1. AuCd₂AlSe₄ [#121]: hybrid DFT (HSE06) computed band gap 1.20 eV
2. ordered ZrAs₀.₅P₀.₅ [#160]: DFT (PBEsol) (remark: doubtful) lattice constant c 19.28 Å
3. Cu2ZnHfS2Te2 [Fmm2], at 4 GPa: DFT (r2SCAN) computed band gap 0.75 eV
4. In5PAsSb3 [Imm2]: DFT (PBEsol) shear modulus (Hill average) 22.79 GPa, Young's modulus (Hill average) 59.15 GPa, Poisson's ratio (Hill average) 0.298, Vickers hardness (empirical estimate) 3.441 GPa, longitudinal speed of sound in a polycrystal 3.778 km/s, transverse speed of sound in a polycrystal 2.027 km/s